1. CaCuF$_{5}$ in P-1, europium replacing calcium ($\mathrm{Eu_{Ca}}$), substituted fraction x = 1/4: PBEsol (remark: not the ground state) mean distance from the doped site to its 7 nearest neighbours 2.277 Å
2. Nb$_{5}$Te$_{4}$ in I4/m, manganese replacing niobium ($\mathrm{Mn_{Nb}}$) (7-fold site), substituted fraction x = 1/15: r2SCAN (remark: doubtful: the cells may differ in a second way, such as a distortion that only some of them made, so their differences needn't come from the stated change) mean distance from the doped site to its 7 nearest neighbours 2.900 Å